Computed values

Task: estimate the GGA-PBEsol result for Hf2TiGeC4 [P3m1] (remark: doubtful).
Answer: mean electronic relative permittivity 14.53, mean lattice thermal conductivity at 300 K 28.47 W/(m K), lattice thermal conductivity across the c axis at 300 K 38.64 W/(m K), lattice thermal conductivity along the c axis at 300 K 8.137 W/(m K), mean lattice thermal conductivity at 300 K with a single isotope of each element 30.64 W/(m K) and long-wavelength refractive index (mean over directions) 3.812

Q: What does GGA-PBEsol give for stannite-type SnHgCu$_2$Te$_4$ (biaxially strained by +0.75% in the (001) plane)?
A: The lowest optical phonon at the zone centre (negative if imaginary) is 36.30 cm⁻¹.

Q: What does r²SCAN give for Ba$_4$SeTe$_3$ [No. 47] (under 6 GPa)?
A: The lattice constant a is 4.692 Å, the lattice constant b is 6.660 Å, the lattice constant c is 9.421 Å, the density is 5.703 g/cm³, the mean distance to the nearest neighbour is 3.291 Å and the shortest distance from Ba to its first shell of neighbours is 3.239 Å.

Task: estimate the r²SCAN result for strontium dioxide (SrO$_2$) [No. 63].
Answer: longest distance from Sr to its first shell of neighbours 2.568 Å

Q: What does PET-MAD-S 1.6 (machine-learned potential) give for Hf4RhGa [P4/mmm]?
A: The volume is 19.1 Å³/atom.

Q: What does r²SCAN give for Zn$_3$HgSeTe$_2$S [No. 6]?
A: The volume is 26.1 Å³/atom.

Q: What does rVV10 give for SnScSbTe$_4$ [No. 160]?
A: The hole mass (harmonic mean over directions) is 0.419 m_e, the shear modulus (Hill average) is 21.19 GPa, the Young's modulus (Hill average) is 53.45 GPa, the elastic constant C11 is 68.62 GPa and the elastic constant C12 is 21.52 GPa.

Q: What does PET-OMat-S (machine-learned potential) give for ZnIn2SnP4 [I-42m] (remark: without LO-TO splitting)?
A: The highest zone-center phonon frequency is 334 cm-1.

Task: estimate the MACE-MPA-0 (machine-learned potential) result for Ag$_2$SrSiSSe$_3$ [No. 1].
Answer: shear modulus (Hill average) 13.61 GPa, Young's modulus (Hill average) 36.30 GPa, Poisson's ratio (Hill average) 0.334, longitudinal speed of sound in a polycrystal 3.272 km/s, transverse speed of sound in a polycrystal 1.633 km/s and elastic Debye temperature 188.0 K

Q: What does GGA-PBEsol give for tetragonal ZrTaV$_2$Ge$_2$ [P4mm]?
A: The volume is 15.6 Å³/atom.

Task: estimate the HSE06 result for YCo2SiSb [I4mm].
Answer: theoretical band gap 0.00 eV

Q: What does r2SCAN+D3(BJ)-ATM give for Nb7MoC4 [P3m1]?
A: The density of states within about 0.4 eV of the Fermi level is 0.418 states/eV per atom and the energy of mixing from Mo2C and Nb2C in the P-3m1 structure is -6.675 meV/atom.

Task: estimate the HSEsol result for Zn$_2$ScY [No. 123] (remark: without LO-TO splitting).
Answer: highest zone-center phonon frequency 199 cm-1

Q: What does GAM give for TaAlPb$_2$O$_6$ [No. 225] (under 4.5 GPa)?
A: The volume is 12.3 Å³/atom.

Q: What does HSE12 give for RuSbAs [No. 31] (constrained to the NiSbAs lattice)?
A: The density of states within about 0.2 eV of the Fermi level is 0.493 states/eV per atom.

Task: estimate the GGA-PBEsol result for PbCa$_3$F$_8$ [No. 221].
Answer: lowest optical phonon at the zone centre (negative if imaginary) 102.3 cm⁻¹, mean electronic relative permittivity 2.610, long-wavelength refractive index (mean over directions) 1.616 and birefringence (extraordinary less ordinary index) 0.000